{"formula": "PF3 adsorbed on Si-terminated PtSi(011) (axes b < a < c)", "xc": "rev-vdW-DF2", "remark": "this method missed its lab check on binding energies", "G_ads (harmonic), 10 Pa, 200 °C [eV]": 0.83, "G_ads (harmonic), 10 Pa, 300 °C [eV]": 1.08, "G_ads (harmonic), 10 Pa, 400 °C [eV]": 1.33}